WC gives SrMgS₂ (space group R3̄m) a conduction-band effective mass of 0.44 mₑ.
GLLB-SC gives SnZrSe₄ (space group I4̄) a conduction-band effective mass of 0.62 mₑ.
r2SCAN+D3(BJ) predicts that Sn₂S₃Se (space group Cm) (pressure: 3 GPa) (remark: doubtful) has a conduction-band effective mass of 0.31 mₑ.
r2SCAN+D3(BJ) gives BrF3 (space group Cmc21) (+0.5% biaxial strain in the (001) plane) a conduction-band effective mass of 1.48 mₑ.
GGA-PBE gives Ca₂BiBr (space group P6̄m2) a conduction-band effective mass of 0.10 mₑ.
GGA-PBEsol gives a two-dimensional crystal of NbSI₂ (remark: doubtful) a conduction-band effective mass of 0.31 mₑ.
r2SCAN+rVV10 gives FeC₂N₂Te₂ (space group C2/m) (remark: doubtful) a conduction-band effective mass of 0.60 mₑ.
DFT-LDA predicts that B₃AlIn₂N₆ (space group P31m) has a conduction-band effective mass of 0.33 mₑ.